When a Zn atom (bonded to 4 O; 2.50 Å from the defect) at interstitial H (charge +1; as a hydroxyl; nearest metals Zn at 2.4 Å, Zn at 2.5 Å, Zn at 2.6 Å, In at 2.7 Å and Zn at 2.9 Å) in amorphous-phase InGaZnO₄ is calculated with r²SCAN (remark: not checked against measurements; a learned potential made the glass; includes a lasting rearrangement of the glass; without the cell's charged background, about 0.2 eV higher per unit of positive charge; with the core hole its sign may differ), the Zn 1s BE shift (initial state only) vs. mean Zn BE of the defect-free film is 0.28 eV and the initial-state Zn 1s core-level shift (CLS) from the same atom's binding energy in the pristine structure is 0.24 eV.